Simulation summary

optB88-vdW run on hexagonal Pd2Ge [P-62m] finished: density of states within about 0.4 eV of the Fermi level = 0.254 states/eV per atom
HSE06 run on Zr2Hf3C3N2 [Cm, monoclinic], B_C (site 3 of 3), 1 in 9 finished: substitution energy = 1.12 eV